First-principles data

When WTa (P2₁/m, No. 11) is calculated with DFT-r2SCAN, the Δ_SC is 0.069 meV, the London penetration length is 32 nm, the superconducting coherence length is 1400 nm, the renormalized Sommerfeld coefficient γ_0(1 + λ_ep) is 5.1 mJ/(K² mol of formula units), the density of states at the Fermi level for both spins is 0.76 per eV per atom and the plasma frequency ω_p is 7.4 eV.